Computed values

crystal  symmetry  case  method  remark  result
amorphous In-Ga mixed oxide with a molar In-to-Ga ratio of 1:1  -  O atom (bonded to 2 In and 1 Ga; to 3 In and 1 Ga without the defect; 2.12 Å from the defect) at an O vacancy (charge +2; the missing O was bonded to 2 In and 1 Ga; nearest metals In at 2.1 Å, In at 2.7 Å, Ga at 3.0 Å, Ga at 3.1 Å and Ga at 3.2 Å)  r²SCAN  such values missed their lab check; a learned potential made the glass; includes a lasting rearrangement of the glass  quadrupole coupling C_Q of ¹⁷O 4.73 MHz; field-gradient asymmetry η 0.37
SrZn₂Ge₂  I4/mmm  r2SCAN structure  LAK + Boltzmann transport with a constant mean free path  the same calculation in r2SCAN missed its lab check  ordinary weak-field Hall coefficient at 295 K (negative if electron-like) (field along a) 4.15 ×10⁻¹⁰ m³/C; ordinary weak-field Hall coefficient at 295 K (negative if electron-like) (field along c) 0.448 ×10⁻¹⁰ m³/C; ordinary weak-field Hall coefficient at 295 K (negative if electron-like) (averaged over directions) 2.92 ×10⁻¹⁰ m³/C
disordered RuO2 layer on Ru(0001), with 3.8 OH per nm² (a model of ruthenium's native oxide) versus amorphous SiO2 with 4.1 OH per nm²  -  initial uptake of tricarbonyl(trimethylenemethane)ruthenium after the inhibitor butanethiol (100 Pa; a full layer wherever it stays), precursor at 10 Pa  transition-state theory on optB88-vdW//r2SCAN+rVV10 (no better than guessing on published processes)  r2SCAN+rVV10 missed its lab check on sticking probabilities; first steps on ideal surfaces, not a film's selectivity; one patch of a glass that a learned potential made; the reference surface relaxed to a lower form; the slab has a lower form; this approach missed its lab check on selectivity; uptake on oxidised Ru may be too low  log10 of the uptake rate on oxidised Ru over that on SiO2 (150 °C) -13.6
(CH₃)₃CNH* → (CH₃)₃CN* + H* on the Si-terminated Mo₃Si(110) surface  -  -  r2SCAN+rVV10//rev-vdW-DF2  the same calculation in rev-vdW-DF2 missed its lab check  activation barrier from the adsorbed reactant 1.26 eV
TiAlN2  I41/amd  Ru migration by the vacancy mechanism, an ordered alloy, on N's site, paired with a vacancy of N  r²SCAN  not checked against measurements; a lower path may be missing; activation energies built on it missed their lab check  migration barrier (in all three dimensions) 3.82 eV; top of the highest hop in which the guest moves (above the lowest guest-vacancy pair) 3.82 eV
alpha-quartz SiO2  P3221  C on O's site next to Ge on Si's site, charge -1, spin 1/2, about C1 symmetry, nucleus: Ge with 3 O at 1.78 Å and 1 C at 1.82 Å, part of the defect, 1.82 Å from the atom with the most spin  HSE06  the isotropic part lacks core polarization  principal ⁷³Ge hyperfine value (smallest in size) 25.6 MHz; principal ⁷³Ge hyperfine value (middle in size) 31.0 MHz; principal ⁷³Ge hyperfine value (largest in size) 31.8 MHz
indium gallium zinc oxide  P2/m  Rh-for-Ga substitution (RhGa), with its cations ordered, net spin 1 μB at charge +1 and 2 μB at charge 0  HSE06  -  transition level above valence band (+1/0) 1.48 eV; transition level below conduction band (+1/0) 1.54 eV
M-phase (P21/c) Hf₀.₅Zr₀.₅O₂ (1̄11) film with 6 layers of metal ions and vacuum on both sides  -  Hf and Zr in alternate planes, bare, doped with 1 Ge for Hf per 44 Å² cell, dopants in the middle layers  LDA on r2SCAN+rVV10 geometries  not checked against measurements  solution energy (taking up rutile GeO2 and giving off monoclinic HfO2) 1.083 eV per Ge; magnitude of the change on doping in the vacuum-level step 0.03 eV
gaseous Ir(OMe)  -  name: methoxoiridium  ωB97M-V//ωB97X-D3(BJ)  not checked against measurements  adiabatic ionization energy 8.25 eV; vertical electron affinity 1.15 eV
gaseous Al(C2H5)2(EtCp)  -  10 Pa in 100 Pa of N2  unimolecular rate theory on CCSD(T)//PBE0-D3(BJ)  the same calculation in ωB97M-V missed its lab check on main-group rates  log10 of the total one-step unimolecular decomposition rate in s⁻¹ (100 °C) -10.3; log10 of the total one-step unimolecular decomposition rate in s⁻¹ (200 °C) -5.3; log10 of the total one-step unimolecular decomposition rate in s⁻¹ (300 °C) -2.1; log10 of the total one-step unimolecular decomposition rate in s⁻¹ (400 °C) 0.2; temperature at which the total one-step unimolecular decomposition rate reaches 0.01 s⁻¹ 305 °C
hexagonal gallium(III) nitride  -  complex of a N interstitial and a N interstitial (Nᵢ–Nᵢ), charge +1, spin 1/2, about C1 symmetry, nucleus: Ga with 4 N at 1.91 to 1.96 Å, 2.45 Å from the atom with the most spin  r2SCAN on HSE06 geometries  the isotropic part lacks core polarization; in a test radical the isotropic part was over 25% off the all-electron value  isotropic ⁶⁹Ga hyperfine coupling a 44.0 MHz; axial ⁶⁹Ga hyperfine coupling b (A∥ = a + 2b) 3.10 MHz
Hf₂Si₂O₅N₂ (amorphous)  -  reaction Hf-O + HF → Hf-F + H-O of one molecule with one Hf-O bond, at one 2.04 Å bond picked for a low transition state, with the attacked Hf bonded to 2 N and 3 O, and the leaving O to 3 Hf at angles of 100° and 143° to the bond  r2SCAN on r2SCAN+rVV10 geometries  not checked against measurements; a learned potential made the glass; the search is unsure in glasses with a metal  energy of the molecule beside the bond before it reacts (relative to the free gas and the empty glass) -0.71 eV
amorphous In-Zn mixed oxide with a molar In-to-Zn ratio of 2:1  -  In atom (bonded to 6 O at 2.05 to 2.37 Å), defect-free, quenched sample 1  r2SCAN with semicore states  such values missed their lab check, which had only other elements; a learned potential made the glass; the sign means little, as η is near 1  quadrupole coupling C_Q of ¹¹⁵In 231 MHz
reaction Ru(C2H5)Cp(CO)2* → RuCp(CO)2* + C2H5* on Ru(10-11)  -  -  r2SCAN+rVV10//rev-vdW-DF2  this method puts whole depositions too far uphill  reaction energy (each species adsorbed separately) -1.65 eV
bare CoSi2(111), ending in a Si-Co-Si trilayer  -  Cl atom (in Cl3Ge; bonded to Ge, and to Si of the surface) of reacted GeCl4 (split into Cl3Ge (on Co and Si) and Cl (on Co and Si)), coverage 0.91 per nm²  RPBE ΔSCF on r2SCAN+rVV10 geometries  its lab check passed, but had no case like this; other products may be lower  core-level Cl 2p3/2 binding energy (from the Fermi level, calibrated to one measured line) 198.53 eV
ion-pair production in the gas phase (e + C₂H₅Br → CH₂Br⁺ + CH₃⁻ + e)  -  parent molecule: bromoethane  ωB97M-V//ωB97X-D3(BJ)  not checked against measurements  thermochemical threshold energy at 0 K 12.34 eV